hydroxylated monoclinic HfO2(-111), with 2.3 terminal OH and 2.3 bridging OH per nm², after 4.6 exchanges per nm² of OH for Cl, one impact of a neutral 25 eV Ar atom, incident along the normal, on a line that passes 0.71 Å from Cl 1.5 Å above the top and 0.86 Å from Hf 0.8 Å below the top, slab at 0 K by r2SCAN molecular dynamics (remark: an atom too slow to escape was removed all the same; one trajectory, not a mean) -> final kinetic energy of the remaining atoms after 247 fs 5.42 eV, ΔE_pot at end of run (247 fs) 11.49 eV, energy transferred to the surrounding solid, modelled by damping, over the full 247 fs trajectory 2.39 eV
Br-passivated 2×1 Si(100) surface with each dimer atom capped by a single Br, one impact of a neutral 25 eV Cl atom, normal incidence, aimed 0.1 Å from the highest Si atom, on a line passing 0.77 Å from an Br 2.1 Å above the top and 0.10 Å from an Si at the top, slab at 0 K by r2SCAN molecular dynamics (remark: one trajectory, not a mean) -> final kinetic energy of the remaining atoms after 603 fs 5.01 eV, ΔE_pot at end of run (603 fs) 9.82 eV, energy transferred to the surrounding solid, modelled by damping, over the full 603 fs trajectory 7.19 eV